Q: What does harmonic transition-state theory on RPBE//rev-vdW-DF2 give for CHCCHCH(C)O* dissociation into CHCCH* and CCHO* on Mo(111)?
A: The log10(k_f/s⁻¹) at 200 °C is 7.4, the log10(k_f/s⁻¹) at 300 °C is 8.5, the log10(k_f/s⁻¹) at 400 °C is 9.3 and the log10(k_rev/s⁻¹) at 300 °C, per site at unit coverages is 0.8.

Q: What does harmonic transition-state theory on rev-vdW-DF2 give for HCOOH* → COOH* + H* on Rh(111) already carrying 9.9 × 10¹⁴ CO/cm² (1.01 nm² surface supercell) (remark: this method missed its lab check on clean surfaces' barriers)?
A: The log10(k_f/s⁻¹) at 200 °C is 0.4, the log10(k_f/s⁻¹) at 300 °C is 2.4, the log10(k_f/s⁻¹) at 400 °C is 3.9, the log10(k_rev/s⁻¹) at 300 °C, per site at unit coverages is 5.7 and the decadic logarithm of the reactive sticking coefficient at 300 °C in the absence of blocking by the layer is -7.2.

Q: What does harmonic transition-state theory on RPBE//rev-vdW-DF2 give for *CH3C(C)CH + *O → *CH3C(C)C + *OH on Ru(0001)?
A: The log10 of the forward rate constant in site⁻¹ s⁻¹ at 200 °C and unit coverages is -4.0, the log10 of the forward rate constant in site⁻¹ s⁻¹ at 300 °C and unit coverages is -1.0, the log10 of the forward rate constant in site⁻¹ s⁻¹ at 400 °C and unit coverages is 1.2 and the log10(k_rev/s⁻¹) at 300 °C, per site at unit coverages is 5.5.